Calculated properties

Compound, Space group, Case, Functional, Remark, Result, measured
RuNiAl2, P4/mmm, -, DFT (PBEsol), -, DOS near EF (about ±0.2 eV) 0.356 states/eV per atom; mean Fermi speed 5.280 10⁵ m/s, -
AlB2P2As, P3m1, -, PET-OMAD-S (machine-learned potential), -, isotropic shear modulus μ (Hill approximation) 66.59 GPa; aggregate Young's modulus Y (VRH) 166.7 GPa; elastic modulus C11 199.5 GPa; elastic modulus C12 58.25 GPa; elastic modulus C13 55.16 GPa; elastic modulus C33 282.1 GPa, -
InBNP(11-20) slab, R3m, d_slab = 6.8 Å, DFT (PBE), -, surface energy 0.82 J/m^2, -
TaNbS2Te2, P-6m2, -, DFT (PBEsol), doubtful, DOS near EF (about ±0.4 eV) 0.791 states/eV per atom, -
LiTiO2, I41/amd, "(001) surface, 4.2 Å film", DFT (r2SCAN), -, DOS near EF (about ±0.2 eV) 0.317 states/eV per atom, -
In2TeSe, R3m, -, r2SCAN+rVV10, -, calculated min. direct gap 0.404 eV, -
barium lead titanium oxide BaPbTi2O6, Pmm2, "N(O) center (site 4 of 4), 16.7% N doping", DFT (PBE), -, calculated widest band gap in the vicinity of the Fermi level 0.857 eV; calculated E_gap (HOMO-LUMO) 0.000 eV, -
CaMnSi, P4/nmm, "(100) surface, 7.8 Å film", DFT-LDA, -, DOS near EF (about ±0.2 eV) 0.803 states/eV per atom; spin polarization P close to the Fermi level -3.95 %; largest atomic spin magnetic moment 2.304 μB, -
TiO2, Pnma, "(001) surface, 18.0 Å film", LDA+U, doubtful: it includes the strain energy of another functional's geometry, surface energy 1.00 J/m^2, "TiO2 (rutile, P42/mnm): mean surface energy 2.2 J/m² (surface enthalpy)"
NaBiS2, Fdd2, -, MACE-MPA-0 (machine-learned potential), -, enthalpy of formation -0.74 eV/atom, -
RuCoGeSi, P21, -, DFT (PBEsol), -, total magnetic moment per atom 0.22 μB/atom, -
FeB-type HfSi, -, -, r2SCAN+rVV10, doubtful: it includes the strain energy of another functional's geometry, enthalpy of formation -0.88 eV/atom, formation enthalpy -142 kJ/mol (298 K)